First-principles data

scalar-relativistic r2SCAN predicts that the isolated neutral La–Pb diatomic system (state: lowest found, ratio: interaction energy / unscreened nuclear repulsion energy) (remark: not checked against measurements; r2SCAN's free La atom has a configuration that isn't the lowest in CCSD(T); lacks spin-orbit coupling, which matters here) has a Coulomb screening function at an internuclear distance of 1.2 Å of 0.00296, a Coulomb screening function at an internuclear distance of 1.3 Å of 0.00218, a Coulomb screening function at an internuclear distance of 1.4 Å of 0.00162, a Coulomb screening function at an internuclear distance of 1.5 Å of 0.00121, a Coulomb screening function at an internuclear distance of 1.6 Å of 0.000892 and a Coulomb screening function at an internuclear distance of 1.8 Å of 0.000462.